Simulation summary

When IrWO5 (Pnna) is calculated with r2SCAN+rVV10, the formation energy is -1.59 eV/atom.

When Na9Tl3NiCo7W6O32 (P1) is calculated with r2SCAN+U, the formation energy is -1.84 eV/atom.

We ran r2SCAN+rVV10 on rock-salt magnesium sulfide (Fm-3m) and found that its formation energy is -1.70 eV/atom. In the lab, MgS (Fm-3m) shows a formation enthalpy of -346 kJ/mol (298.15 K).

When NdHfAl2 (P2_1/m) is calculated with r2SCAN, the formation energy is -0.40 eV/atom.

When Ti6NH (P-31c) is calculated with r2SCAN, the formation energy is -0.61 eV/atom.

When Cu4FeGaRh4O11 (P3m1) is calculated with r2SCAN+U, the formation energy is -1.10 eV/atom.

When V3CrFe2 (P4/mmm) is calculated with r2SCAN, the formation energy is -0.07 eV/atom.

We ran r2SCAN+rVV10 on CrVTe4 (Pmn21) and found that its formation energy is -0.44 eV/atom.

We ran r2SCAN+rVV10 on selenium dioxide (Cmce) (without spin polarization) and found that its formation energy is -0.72 eV/atom. When SeO2 (P42/mbc) is measured, the formation enthalpy is -53.9 kcal/mol (crystalline, rotating bomb calorimetry).

We ran r2SCAN on GeTeS (P2_1/c) and found that its formation energy is -0.23 eV/atom.

When SrInGaO4 (P-1) is calculated with r2SCAN, the formation energy is -2.28 eV/atom.

We ran r2SCAN+U on CrRh3O6 (Pbca) and found that its formation energy is -1.33 eV/atom.

When AuMoN (P-3m1) is calculated with r2SCAN, the formation energy is 0.02 eV/atom.

We ran r2SCAN on ZrNbWN5 (P21/c) and found that its formation energy is -1.02 eV/atom.

When Be3SiB2 (Pn-3m) is calculated with r2SCAN, the formation energy is -0.02 eV/atom.

When Sr2Y2CP2 (P6_3/mmc) is calculated with r2SCAN, the formation energy is -0.92 eV/atom.

We ran r2SCAN on Cr2MnGe (Cmcm) and found that its formation energy is -0.04 eV/atom.

When La2VTe4 (Pbam) is calculated with r2SCAN+rVV10, the formation energy is -1.44 eV/atom.

When FeSnAs (P213) is calculated with r2SCAN+rVV10, the formation energy is 0.16 eV/atom.

We ran r2SCAN+rVV10 on CdSnGeSb2 (Imma) and found that its formation energy is 0.04 eV/atom.

We ran r2SCAN+rVV10 on MgZrAs2Se6 (Pm) and found that its formation energy is -0.79 eV/atom.

When CoPd5Te4 (I222) is calculated with r2SCAN, the formation energy is -0.28 eV/atom.

We ran r2SCAN+rVV10 on InSbSiSe5 (P3m1) and found that its formation energy is -0.26 eV/atom.

When Mn4TiN4 (P-43m) is calculated with r2SCAN, the formation energy is -0.60 eV/atom.